DD-PBE0 on HSE06 geometries predicts that substitutional Cu on the Mg site (Cu<sub>Mg</sub>) in magnesia (MgO) (charge +1, spin 1, about Oh symmetry) has a net spin magnetization summed over all Cu sites of 1.08 electrons, a net spin magnetization summed over all Mg sites of 0.00 electrons and a net spin magnetization summed over all O sites of 0.92 electrons.

DD-PBE0 on HSE06 geometries predicts that Cu on Zn's site next to S on O's site in wurtzite ZnO (P63mc) (charge +2, spin 1/2, about C1 symmetry) has a net spin magnetization summed over all Cu sites of 0.55 electrons, a net spin magnetization summed over all O sites of 0.23 electrons, a net spin magnetization summed over all S sites of 0.19 electrons and a net spin magnetization summed over all Zn sites of 0.03 electrons.

PBEsol on HSE06 geometries gives the Cu-Y pair (Cu<sub>i</sub>–Y<sub>Hf</sub>) in monoclinic hafnium dioxide (P2<sub>1</sub>/c, no. 14) (charge +1, spin 1/2, about C1 symmetry) a net spin magnetization summed over all Cu sites of 0.51 electrons, a net spin magnetization summed over all Hf sites of 0.00 electrons, a net spin magnetization summed over all O sites of 0.50 electrons and a net spin magnetization summed over all Y sites of 0.00 electrons.

PBEsol on HSE06 geometries gives Cu on Ge's site in diamond-cubic Ge (Fd-3m) (at the measured lattice, charge -2, spin 1/2, about Cs symmetry) (remark: probably depends on the cell's size; sensitive to the k-mesh) a net spin magnetization summed over all Cu sites of 0.12 electrons and a net spin magnetization summed over all Ge sites of 0.88 electrons.